Computed values

We ran transition-state theory on rev-vdW-DF2//r2SCAN+rVV10 on tris(tert-butoxy)(hydroxy)silane adsorbed on a full inhibitor layer of butanethiol (bound by BuSH → C4H9S* + ½ H2; 6.1 per nm²) on clean W(110) surface (cell footprint 1.48 nm², gas pressure set to 10 Pa) (remark: not checked against measurements; with estimated vibrations) and found that its base-10 logarithm of the equilibrium fractional coverage of the intact adsorbate at 250 °C, without reactions is -11.3.
When H2O adsorbed on a full inhibitor layer of benzenethiol (bound by PhSH → C6H5S* + ½ H2; 5.4 per nm²) on bare Cu(111) (1.48 nm² cell, gas at 10 Pa) is calculated with transition-state theory on rev-vdW-DF2//r2SCAN+rVV10 (remark: r2SCAN+rVV10 missed its lab check on layers' densities and losses; includes a rearrangement of the surface), the base-10 logarithm of the equilibrium fractional coverage of the intact adsorbate at 250 °C, without reactions is -13.9.